Crystal  System  Method  Remark  Result
COH on O/Ru(0001) at an O precoverage of 9.8 atoms/nm²  A = 1.02 nm²  r2SCAN+rVV10//rev-vdW-DF2  the same calculation in rev-vdW-DF2 missed its lab check on clean surfaces  formation energy w.r.t. CH4(g) + H2O(g) + H2(g) 1.39 eV; change in E_ads with respect to the pristine surface (positive = less strongly bound) 0.44 eV
conversion of surface-bound Me-amd and HCOOH into surface-bound HMe-amd and HCOO on iridium (111)  HMe-amd: N,N'-dimethylacetamidine, Me-amd: N,N'-dimethylacetamidinate  optB88-vdW//rev-vdW-DF2  the same calculation in rev-vdW-DF2 missed its lab check  activation barrier with respect to the separately adsorbed reactants 0.36 eV
H at the coherent interface of Rh(111) with Ru(0001)  one solute atom per 0.75 nm², matched at 1:1 surface cells, rotated by 0°, Ru strained by -0.6% and -0.6%  DFT-r2SCAN  this method missed its lab check; an idealized interface, with no sites tried inside the Ru; the host has moments that may be an artifact; the conductor would break within itself first  Rice-Wang embrittlement energy per solute atom, signed negative for embrittlers and positive for cohesion enhancers, solute ending up on the Ru fracture surface -0.89 eV; change in the Griffith work of interfacial separation due to the solute (solute on the Ru fracture surface) -0.19 J/m²
bare, unpassivated (110) RuAl  N atom (in C6H18N3Sn; bonded to 2 C and Sn, and to Al of the surface) of reacted Sn(NMe2)4 (split into C6H18N3Sn (on Al and Ru) and C2H6N (on Al and Ru)), adsorbate coverage of 1.00 per nm²  r2SCAN ΔSCF on r2SCAN+rVV10 geometries  not checked against measurements; other products may be lower  ΔBE(N 1s) relative to N bound to 2 C and Sn in TDMASn vapor after adding the pre-adsorption work function φ -0.65 eV; initial-state component of the N 1s chemical shift with respect to nitrogen bonded to 2 C and one Sn in gaseous tetrakis(dimethylamino)tin, after adding the work function of the surface before adsorption 1.55 eV; final-state (screening) part of the N 1s shift (relative to N bonded to 2 C and Sn in gaseous Sn(NMe2)4, after adding the adsorbate-free surface's work function) -2.20 eV
gas-phase ligand exchange Ti(N(CH3)2)4 + SiH2Cl2 → Ti(N(CH3)2)3Cl + SiH2ClN(CH3)2  -  PBE0-D3(BJ)//ωB97X-D3(BJ)  not checked against measurements  ΔHr(T = 298 K) -86.3 kJ/mol
gas-phase dissociative ionization e⁻ + TiCl3(NHMe) → TiCl2(NHMe)⁺ + Cl + 2 e⁻  -  PBE0-D3(BJ)//ωB97X-D3(BJ)  not checked against measurements  thermochemical threshold at 0 K 11.83 eV
interstitial hydrogen in amorphous indium gallium zinc oxide (In:Ga:Zn = 5:1:3)  model 4 (168 atoms/cell), Fermi level at EC, reservoir ½H2  HISS  a learned potential made the glass; not checked against measurements; includes a lasting rearrangement of the glass  minimum E_form over sites (q = -1, hydroxyl next to 2 trapped electrons) 0.15 eV
substitutional As at the Ni site 4.0 Å below the Ni/Si-terminated NiSi(111) surface  c > a > b cell setting  rev-vdW-DF2  this method missed its lab check on pure metals; metastable, as a structure with a displaced host atom lies over 1 eV lower  incorporation energy of As in place of Ni (As supplied by gaseous AsH3 minus 3/2 H2, removed atom added to the ferromagnetic Ni crystal) 2.44 eV
SiCl4 adsorbed on Si-terminated t-WSi2(112)  -  r2SCAN+rVV10//rev-vdW-DF2  the same calculation in rev-vdW-DF2 missed its lab check  binding energy to the surface (negative if bound) -0.43 eV; formation energy w.r.t. HCl(g) + SiH4(g) + H2(g) -3.75 eV
Si–Si bond-breaking reaction between water and SiH2(OH)-Si(SiH3)2GeH3 (a cluster representing SiGe) under aqueous conditions  adduct-free direct route in pure H₂O, 3 explicit waters in addition to the reactants  ωB97M-V/C-PCM//B3LYP-D4  this method missed its lab check; the change with temperature is unreliable  per-bond log10 TST rate (rate in s⁻¹) in water alone at T = 80 °C -0.8; per-bond log10 TST rate (rate in s⁻¹) in water alone at T = 160 °C 0.1
non-crystalline Ga2O3  Ga atom (bonded to 4 O; 3.43 Å from the defect) at interstitial H (charge +1; as a hydroxyl; nearest metals Ga at 2.5 Å, Ga at 2.6 Å, Ga at 2.9 Å, Ga at 3.0 Å and Ga at 3.3 Å)  HSE06 on r2SCAN geometries  such values missed their lab check; a learned potential made the glass  quadrupole interaction constant C_Q of the ⁷¹Ga nucleus -13.0 MHz
titanium-doped tetragonal-phase HfO2 (P42/nmc), doping level 3.12% of cation sites  zero external stress, random alloy modelled by one Hf31TiO64 SQS  r2SCAN+rVV10  this method missed its lab check  energy relative to the polar o-phase (Pca2_1) 72.8 meV per formula unit
free pair of neutral nickel and platinum atoms  lowest state found, E(AB) − E(A) − E(B)  scalar-relativistic r2SCAN  not checked against measurements; lacks spin-orbit coupling, which matters here  interatomic potential at 1 Å 153.6 eV; interatomic potential at 1.1 Å 93.80 eV; interatomic potential at 1.2 Å 57.19 eV; interatomic potential at 1.3 Å 34.42 eV; interatomic potential at 1.4 Å 20.08 eV; interatomic potential at 1.5 Å 10.96 eV
amorphous SiO2 with a surface OH density of 4.1 nm⁻²  band of the bend of OH bonded to Si (mixed with the Si-O stretch of OH bonded to Si; motion of the slab's own bonds; the 4th highest in wavenumber of 4 such; one mode per cell) at the reacting site before the step O-H* + Hf(NEtMe)4 → O-Hf(NEtMe)3* + HNEtMe, simulation cell of 1.5 nm²  rev-vdW-DF2  such values missed their lab check in r2SCAN+rVV10; one small patch, and a learned potential made the glass; less sure, as it couples to atoms that were held  wave number (harmonic) 818 cm^-1
stack of monoclinic HfO2(010) between TiN(001) electrodes  interface no. 2  DFT-r2SCAN  one small model of the interface; the same calculation in HSE06 failed its lab check  barrier for electron emission from the metal Fermi level to the oxide conduction band edge 0.79 eV
the reaction SiH4* + Cl* → SiH3* + HCl* on Si-terminated C54-TiSi2(111) precovered with 10.3 Cl per nm²  1.36 nm² cell  harmonic transition-state theory on optB88-vdW//rev-vdW-DF2  the same calculation in rev-vdW-DF2 missed its lab check on clean surfaces' barriers; the surface itself rearranges; the layer rearranges into a lower form than its reference; an adsorbed state may be short-lived; the layer has a lower arrangement that the search missed; the layer rearranges into a higher form than its reference, and a lower one may exist; may include a further rebuilding of the surface; a lower path may have been missed; only an estimate, as no saddle converged  log10 kb (s⁻¹ per site, unit coverages) at 300 °C -0.8
SiH3Cl adsorbed on the Si-terminated CoSi2(111) surface precovered with 16.1 Si atoms/nm²  A = 1.12 nm²  RPBE//rev-vdW-DF2  the same calculation in rev-vdW-DF2 missed its lab check on clean surfaces  binding energy to the surface (negative if bound) 0.15 eV; change in E_ads with respect to the pristine surface (positive = less strongly bound) 0.01 eV
SiHBrI + H⁺ + 2e⁻ channel in the electron ionization of gas-phase SiH2BrI  -  ωB97M-V//ωB97X-D3(BJ)  not checked against measurements  thermochemical threshold at 0 K 17.21 eV
CH4 adsorbed on the (110) facet of Al3Ti with Al as the terminating layer  -  optB88-vdW//rev-vdW-DF2  the same calculation in rev-vdW-DF2 missed its lab check  binding energy to the surface (negative if bound) -0.16 eV
ZrSi2-type LuGe2  -  DFT-r2SCAN  not checked against measurements  specific Sharvin conductance, (111) plane 0.635 ×10¹⁵ S/m²; mean ballistic G/A, averaged over all planes 0.580 ×10¹⁵ S/m²
amorphous Ga-Zn oxide (Ga:Zn = 1:1)  Ga atom (neighbours O at 1.83, 1.91, 1.92 and 1.95 Å; nearest metal Zn at 2.78 Å; 1.81 Å from the defect) at an O vacancy (charge +1; the missing O was bonded to 2 Ga and 2 Zn; nearest metals Ga at 1.8 Å, Ga at 1.8 Å, Zn at 2.3 Å, Zn at 2.4 Å and Zn at 3.5 Å)  HSE06 on r2SCAN geometries  not checked against measurements; a learned potential made the glass; this method's Ga and In couplings were 30 to 70% too small in two measured radicals; the isotropic part lacks core polarization; this form is never the stable one in HSE06  ⁶⁹Ga Fermi-contact hyperfine constant 162 MHz; principal value of A(⁶⁹Ga) with the smallest magnitude 150 MHz; ⁶⁹Ga hyperfine coupling Ayy (intermediate-magnitude principal value) 153 MHz; ⁶⁹Ga hyperfine coupling Azz (largest-magnitude principal value) 184 MHz
aqueous conversion of [TiF(H2O)5]³⁺ (octahedral, singlet) to [TiF(H2O)6]³⁺ (capped trigonal prismatic, singlet)  atom balance closed with H2O(liq)  ωB97M-V/SMD//B3LYP-D4 with 12 explicit outer waters and a learned potential's vibrations  not checked against measurements; unsure by about 10 kJ/mol  standard free energy change ΔG° at 25 °C 41.0 kJ/mol
gaseous Sn(OH)4  name: tetrahydroxotin  B2GP-PLYP-D3(BJ)//ωB97X-D3(BJ)  not checked against measurements  vertical ionization energy 11.55 eV; adiabatic ionization energy (AIE) 10.69 eV; vertical electron affinity 0.29 eV; adiabatic electron affinity EA_ad 1.03 eV; VDE of the anion 2.70 eV
reaction OsO3(g) + e⁻ → OsO2(g) + O⁻(g)  -  r2SCAN-D4//ωB97X-D3(BJ)  not checked against measurements  thermochemical threshold at 0 K 4.89 eV